Computed values

We ran r2SCAN+rVV10 on the band of the symmetric C-H stretch of CH3 bonded to N (3 modes per cell) at the reacting site after the step Si-H* + Hf(NEtMe)4 → Si-Hf(NEtMe)3* + HNEtMe on H-terminated Si(100)-(2×1) (one H per dimer atom) (in-plane cell area of 1.2 nm²) (remark: the product may have lower forms) and found that its harmonic wavenumber of the band's lowest mode is 2926 cm-1 and its harmonic wavenumber of the band's highest mode is 2954 cm-1.

We ran PBEsol + dilute-defect thermodynamics on Cu3Al in Pmmn (0.2 at.% excess Cu, with the a axis shorter than b) (remark: the same calculation in r2SCAN missed its lab check on diffusion in compounds; a lower path may exist) and found that its effective activation energy at 300 °C of diffusion by the Al antisite-vacancy pair, formation plus migration (along a) is 2.69 eV and its effective activation energy at 300 °C of diffusion by the divacancy, formation plus migration (along a) is 3.30 eV.